First-principles data

With vdW-DF3-opt2, we obtain for VIr3 (P63/mmc) an E$_f$ of -0.5 eV atom⁻¹.
With WC, we obtain for AcAgOSe (P4/nmm) (+1.5% biaxial strain in the (110) plane) a computed direct gap E$_g$,dir of 0.815 eV.
Calculations on Hg$_2$SbPO$_4$I$_2$ (Pm) with HSE06+D3 yield an average bond length from Sb to its 4 closest atoms of 2.087 Å and an average bond length from P to its 4 closest atoms of 1.859 Å.
Calculations on TiNbMoGa (Cmm2) with HSE03 yield a volume per atom of 16 Å³/atom.
Calculations on Tl$_2$KBr$_3$ (Immm) with DFT-r2SCAN yield an orientationally averaged electronic relative permittivity ε$_r$,∞ of 3.738 and a direction-averaged n(0) of 1.933.
With r2SCAN+SOC, we obtain for Sc4RhIn (P4/mmm) (remark: doubtful) a computed E$_{gap}$ of 0.0 eV.
With PBE0, we obtain for GaZn$_3$ScSe$_6$ (R3m) a computed E$_{gap}$ of 0.9 eV.
Calculations on Al$_2$Ga$_2$P$_3$Sb (C2) with BEEF-vdW (remark: without LO-TO splitting) yield a highest Γ-point phonon frequency of 421 1/cm.
Calculations on SbO$_2$At (Cmcm) (-2% (001) biaxial strain) with r2SCAN+D3(BJ) yield a minimum optical phonon frequency ω$_{min}$ at the Γ point (imaginary modes negative) of -34.26 1/cm.
With PET-MAD-S 1.6 (machine-learned potential), we obtain for CuZnPtHf (I-4m2) a minimum optical phonon frequency ω$_{min}$ at the Γ point (imaginary modes negative) of 122.9 1/cm.
Calculations on Fe$_2$Si (P-3m1) (applied [0001]–[11-20] shear of +2.25%) with HSE12s yield a magnetization M of 1.9 μB/atom.
With DFT-r2SCAN, we obtain for Al5PAs4 (I-4m2) an E$_f$ of -0.7 eV atom⁻¹.
Calculations on Cd$_2$Pb$_4$Se$_5$Te (P-3m1) (+0.75% (0001) biaxial strain) with DFT-PBEsol yield a strain energy per atom of 0.748 meV/atom and an average in-plane stress (σ$_{xx}$ + σ$_{yy}$)/2 (tensile > 0) of 0.587 GPa.
With DFT-PBEsol, we obtain for Ag4S3O3 (P1) (-1% biaxial strain in the (100) plane) a minimum optical phonon frequency ω$_{min}$ at the Γ point (imaginary modes negative) of 74.44 1/cm.
With DFT-HSE06, we obtain for Al$_3$GaSb$_3$As (Pmm2) (-1.5% (100) biaxial strain) a minimum optical phonon frequency ω$_{min}$ at the Γ point (imaginary modes negative) of 63.66 1/cm.
Calculations on In$_2$CuAgSe$_4$ (I-42m) with PET-OMat-S (machine-learned potential) yield a bulk modulus B$_0$ of 49 GPa.
Calculations on SnHfSe$_2$Te$_2$ (C2/m) (+1% (100) biaxial strain) with r2SCAN+D3(BJ) (remark: doubtful: it relaxed to a cell whose proportions differ from the given one's by over 8%; without LO-TO splitting) yield a highest Γ-point phonon frequency of 199 1/cm.
Calculations on HfZrCoNi (Amm2) (-2% biaxial strain in the (001) plane) with DFT-r2SCAN yield a minimum optical phonon frequency ω$_{min}$ at the Γ point (imaginary modes negative) of 104.8 1/cm.
With PET-OMAD-S (machine-learned potential), we obtain for W$_2$PbBaO$_8$ (I-4m2) a c$_{44}$ of 1.70 GPa, a ν$_{VRH}$ of 0.424, a longitudinal sound velocity v$_l$ (polycrystalline) of 3.338 km s⁻¹, a transverse elastic wave velocity in the polycrystal of 1.213 km s⁻¹ and a Θ$_D$ (elastic) of 156.1 K.
Calculations on Pd$_2$SrAs$_2$ (I4/mmm) with PET-OMat-S (machine-learned potential) yield an E$_f$ of -0.8 eV atom⁻¹.
With r2SCAN+D3(BJ)-ATM, we obtain for ScYGe$_2$O$_7$ (C2) a conduction-band effective mass of 0.48 m_e.
With HSEsol, we obtain for RhV$_8$ (I4/mmm) a D(E) averaged from about 0.2 eV below to about 0.2 eV above E$_F$ of 0.775 states/eV per atom.
Calculations on AgAlSnS4 (I-4) (+1.6% biaxial strain in the (001) plane) with PET-OMat-S (machine-learned potential) yield a volume per atom of 25 Å³/atom.
Calculations on IrCa$_2$Si (Amm2) with PET-OMAD-S (machine-learned potential) yield an E$_f$ of -0.6 eV atom⁻¹.